Simulation summary

compound  space group  case  theory  remark  ΔE$_{f}$ [eV]
Cs$_{5}$Cl$_{3}$Br$_{2}$  #65  neutral vacant cesium site (site 2 of 3), relative to the pure elements, supercell of 30 atoms  PW91  doubtful: it includes the strain energy of another functional's geometry  4.31
Os  P63/mmc  neutral H interstitial, under +1.5% of biaxial strain in the (0001) plane, 36-atom cell, from the pure elements  PET-OMat-S (machine-learned potential)  -  0.73
BaPbSn$_{2}$O$_{6}$  #38  neutral vacant tin site, relative to the pure elements, supercell of 30 atoms  DFT-PBE  -  6.65
Bi$_{2}$Ru$_{2}$O$_{7}$  #141  neutral bismuth antisite on the ruthenium site, relative to the pure elements, supercell of 44 atoms  MACE-MPA-0+D3(BJ) (machine-learned potential)  -  0.49
MgAu$_{2}$SiO$_{4}$  #164  neutral vacant gold site, relative to the pure elements, supercell of 32 atoms  PET-OMat-S (machine-learned potential)  -  0.73
chalcopyrite CuGaS2  I-42d  neutral H interstitial, 32-atom cell, from the pure elements  rSCAN  doubtful: it includes the strain energy of another functional's geometry  1.70
Sc$_{2}$InGaO$_{6}$  #146  neutral indium antisite on the gallium site, relative to the pure elements, supercell of 40 atoms  DFT-PBE  doubtful: it includes the strain energy of another functional's geometry  1.25
Ti$_{3}$MnO$_{8}$  #186  neutral manganese antisite on the titanium site, relative to the pure elements, supercell of 24 atoms  PW91  doubtful: it includes the strain energy of another functional's geometry  4.13
TaNbP2  Imm2  neutral Ta vacancy, 36-atom cell, from the pure elements  rev-vdW-DF2  doubtful: it includes the strain energy of another functional's geometry  4.30
Pt$_{4}$SSe$_{7}$  -  neutral platinum antisite on the selenium site (site 1 of 5) in a sheet, relative to the pure elements, supercell of 24 atoms  DFT-PBE  -  1.98
In$_{3}$PAs$_{2}$  #44  neutral vacant indium site (next to 3 As and 1 P), relative to the pure elements, supercell of 30 atoms  DFT-PBEsol  -  3.54
Pd  #225  neutral palladium interstitial, relative to the pure elements, supercell of 27 atoms  DFT-PBEsol  doubtful  6.59
GaAl2Sb3  P3m1  neutral Sb vacancy (next to 4 Al), 24-atom cell, from the pure elements  DFT-PBE  -  3.24
Si$_{5}$C$_{2}$Ge$_{3}$  #5  neutral vacant silicon site (site 1 of 3), relative to the pure elements, supercell of 30 atoms  DFT-PBE  -  3.33
LiMg2Ga  Fm-3m  neutral N interstitial, 32-atom cell, from the pure elements  PET-MAD-S 1.6 (machine-learned potential)  -  -0.98
Cd$_{3}$SeTe$_{2}$  #5  neutral vacant selenium site, relative to the pure elements, supercell of 24 atoms  DFT-r2SCAN  doubtful: it includes the strain energy of another functional's geometry  2.33
Ge$_{5}$Si$_{3}$  #160  neutral vacant silicon site (site 2 of 3), 32-atom host supercell, Si-rich regime  DFT-PBEsol  -  2.24
rocksalt CsI  -  neutral cesium antisite on the iodine site, 32-atom host supercell, Cs-rich regime  MACE-MPA-0 (machine-learned potential)  -  0.83
GeSb$_{2}$S$_{4}$  #160  neutral vacant sulfur site (site 4 of 4), relative to the pure elements, supercell of 28 atoms  rev-vdW-DF2  -  1.67
Sc$_{3}$AlN$_{4}$  #166  neutral vacant nitrogen site (next to 3 Al and 3 Sc), relative to the pure elements, supercell of 32 atoms  DFT-r2SCAN  -  3.71
Ga2Al3P4As  Cm  neutral Ga vacancy (site 1 of 2), 30-atom cell, from the pure elements  DFT-r2SCAN  doubtful: it includes the strain energy of another functional's geometry  4.95
SrSO$_{3}$  #11  neutral lithium in an interstitial position, relative to the pure elements, supercell of 30 atoms  PBE+D3(BJ)  doubtful: it includes the strain energy of another functional's geometry  1.49
La$_{2}$NiZnO$_{6}$  #148  neutral nickel antisite on the zinc site, relative to the pure elements, supercell of 40 atoms  AM05  doubtful: it includes the strain energy of another functional's geometry  1.02
Sn3GeSi2  P3m1  neutral Sn vacancy (next to 3 Ge and 1 Sn), 24-atom cell, from the pure elements  SevenNet-0 (machine-learned potential)  -  1.45